| formula | symmetry | case | functional | remark | result |
|---|---|---|---|---|---|
| Cd5SnS2Te4 | Cm | on the lattice of SnGe5S2Te4 | r2SCAN | - | N(E) within ~0.4 eV of EF 0.158 states/eV per atom |
| Zr5HfC | Cm | - | AM05 | - | N(E) within ~0.4 eV of EF 1.014 states/eV per atom |
| BaSr3Ni4Si4 | I4mm | +2.25% biaxial strain in the (100) plane | optPBE-vdW | - | N(E) within ~0.4 eV of EF 0.717 states/eV per atom; average in-plane stress (tensile positive) 1.238 GPa |
| V2Nb3Ge | Cmmm | - | OFR2 | - | N(E) within ~0.4 eV of EF 1.034 states/eV per atom |
| MgNi2CoC | P4/mmm | - | WC | - | N(E) within ~0.4 eV of EF 0.653 states/eV per atom |
| AuCuPd2V6 | Amm2 | - | AM05 | - | N(E) within ~0.4 eV of EF 0.907 states/eV per atom |
| SnPb2Si | R3m | - | PBEsol | - | N(E) within ~0.4 eV of EF 0.198 states/eV per atom; highest phonon frequency at q = 0 for the cell used in the calculation 276.2 cm⁻¹ |
| Ga6CuCdCa2 | C222 | - | PBEsol | - | N(E) within ~0.4 eV of EF 0.280 states/eV per atom; highest phonon frequency at q = 0 for the cell used in the calculation 252.0 cm⁻¹; enthalpy of mixing ΔH_mix from the I-4m2 end members CaCdGa3 and CaCuGa3 -8.147 meV per atom |
| Zn2AgCuTi8 | I4/mmm | - | vdW-DF-cx | - | N(E) within ~0.4 eV of EF 0.879 states/eV per atom |
| FePtNi2B2 | Fmm2 | - | optB88-vdW | - | N(E) within ~0.4 eV of EF 0.782 states/eV per atom; spin polarization near the Fermi level -25.45 %; maximum site-projected spin moment 1.895 μ_B |
| AsP | P-3m1 | - | LDA | doubtful: it relaxed to a cell whose proportions differ from the given one's by over 8% | N(E) within ~0.4 eV of EF 0.180 states/eV per atom |
| ordered Cd0.75Hg0.25SbAs0.5P0.5 | Cm | - | rSCAN | - | N(E) within ~0.4 eV of EF 0.371 states/eV per atom |
| NbTi2Zr3N6 | C2/m | - | PBEsol | - | N(E) within ~0.4 eV of EF 0.412 states/eV per atom; VRH shear modulus G 169.3 GPa; Young's modulus (Voigt–Reuss–Hill average) 423.8 GPa; highest phonon frequency at q = 0 for the cell used in the calculation 610.9 cm⁻¹; enthalpy of mixing ΔH_mix from the P4/mmm end members ZrNbN2 and ZrTiN2 -6.565 meV per atom; Poisson's ratio (Hill) 0.251 |
| Ga2In2N3As | Cm | - | LDA | - | N(E) within ~0.4 eV of EF 0.123 states/eV per atom |
| In3Ni3Rh3ScY2 | Imm2 | - | SG4 | - | N(E) within ~0.4 eV of EF 0.659 states/eV per atom; enthalpy of mixing ΔH_mix from the F-43m end members ScRhNiIn and YRhNiIn 1.219 meV per atom |
| Ba2SrLa3Ca6 | I4mm | - | WC | - | N(E) within ~0.4 eV of EF 1.558 states/eV per atom |